DFT results

Task: estimate the r2SCAN+rVV10 with HSE06 band edges result for the BAs (110)/CuGaTe2 (110) interface.
Answer: valence-band offset (BAs minus CuGaTe2) 0.110 eV and conduction-band offset (BAs minus CuGaTe2) 0.664 eV

Task: estimate the r2SCAN+rVV10 result for Fm-3m Na2Se(110) on I4/mcm SrS2(112).
Answer: interfacial work of separation 0.530 J m⁻², minimum atom–atom distance between film and substrate 2.75 Å and interface dipole potential -0.178 eV

Task: estimate the r2SCAN+rVV10 result for Sn (101) on YRh2 (110).
Answer: interfacial work of separation 3.13 J m⁻², minimum atom–atom distance between film and substrate 2.62 Å and contact potential difference -0.0531 eV

Task: estimate the r2SCAN+rVV10 result for CoAl(110) on HfN(001) (rock salt structure).
Answer: interfacial work of separation 3.21 J m⁻², min(W_sep, 2γ_metal) 3.21 J m⁻², contact angle 78.3 degrees and equilibrium interfacial distance d_0 2.22 Å